Simulation summary

r²SCAN predicts that a vacancy of In next to interstitial F in bixbyite In2O3 in Ia-3 (on the In site with 6 O neighbours at a mean 2.19 Å, net spin 2 μB at charge 0 and 1 μB at charge -1) (remark: the same atoms are lower as another defect; one charge is never the lowest (negative U); from an extrapolated curve; such barriers missed their lab check, and real ones can be far lower) has an electron capture barrier from Marcus theory (initial charge state 0) of 0.14 eV.

DD-r2SCAN gives a substitutional titanium impurity at the hafnium site adjacent to the oxygen vacancy (Ti_Hf–V_O) in monoclinic HfO2 in P21/c, #14 (4-fold Hf-coordinated O site, mean distance 2.20 Å, total magnetic moment 1 μB for q = -1 and 2 μB for q = -2) (remark: such barriers missed their lab check, and real ones can be far lower) an electron capture barrier from Marcus theory (initial charge state -1) of 0.01 eV.

r²SCAN predicts that the carbon vacancy adjacent to hydrogen in an interstitial position (V_C–H_i) in 4H-SiC (C(h) site, total magnetization 1 μ_B (q = +2) and 0 μ_B (q = +1), metastable structure at q = +1) (remark: one charge is never the lowest (negative U); other motions may carry the capture; such barriers missed their lab check, and real ones can be far lower) has an electron capture barrier from Marcus theory (initial charge state +2) of 0.91 eV.